| compound | space group | functional | result | expt. |
|---|---|---|---|---|
| CuRuO4 | Pnc2 | r2SCAN meta-GGA | ρ 6.34 g/cm^3; decomposition energy (negative if stable) 35 meV atom⁻¹; cohesive energy per atom 4.44 eV/atom; electronic DOS g(E_F) 0.19 per eV per atom | - |
| Au₃Ag₄ | No. 71 | revTPSS | ρ 14.49 g/cm^3; electronic DOS g(E_F) 0.25 per eV per atom | - |
| Fe₁₁VY | No. 44 | r2SCAN meta-GGA | ρ 7.24 g/cm^3; decomposition energy (negative if stable) 27 meV atom⁻¹; cohesive energy per atom 4.65 eV/atom; electronic DOS g(E_F) 0.43 per eV per atom | - |
| chalcopyrite ZnGeAs₂ | - | r2SCAN+rVV10 | ρ 5.37 g/cm^3; decomposition energy (negative if stable) -65 meV atom⁻¹; cohesive energy per atom 3.18 eV/atom | density = 5.26 g/cm³ (298 K, pycnometry) |
| MnHfGe | No. 189 | r2SCAN meta-GGA | ρ 10.23 g/cm^3; decomposition energy (negative if stable) -129 meV atom⁻¹; cohesive energy per atom 5.12 eV/atom; electronic DOS g(E_F) 0.39 per eV per atom | - |
| V₃Ti | No. 65 | DFT (PBEsol) | ρ 6.04 g/cm^3; decomposition energy (negative if stable) 64 meV atom⁻¹; electronic DOS g(E_F) 1.73 per eV per atom | - |
| Er2O2Te | C2/c | r2SCAN meta-GGA | ρ 8.74 g/cm^3; decomposition energy (negative if stable) -107 meV atom⁻¹ | - |
| NbCoO₄ | No. 12 | r2SCAN+U | ρ 5.08 g/cm^3 | - |
| AlAgSeS | No. 24 | r2SCAN+rVV10 | ρ 4.54 g/cm^3; decomposition energy (negative if stable) 4 meV atom⁻¹; cohesive energy per atom 3.97 eV/atom | - |
| BaMo₂O₁₂As₂ | No. 14 | r2SCAN meta-GGA | ρ 4.50 g/cm^3; decomposition energy (negative if stable) -3 meV atom⁻¹; cohesive energy per atom 5.12 eV/atom | - |
| V4AlSiC2 | P-6m2 | r2SCAN meta-GGA | ρ 5.10 g/cm^3; decomposition energy (negative if stable) 28 meV atom⁻¹; cohesive energy per atom 5.86 eV/atom; electronic DOS g(E_F) 0.45 per eV per atom | - |
| AgBTeS | Cc | r2SCAN meta-GGA | ρ 5.84 g/cm^3; decomposition energy (negative if stable) 215 meV atom⁻¹; cohesive energy per atom 3.63 eV/atom | - |